Computed values

According to r2SCAN, Au5Al3 (space group P4/mmm, No. 123) has a density of states within about 0.2 eV of the Fermi level of 0.247 states/eV per atom.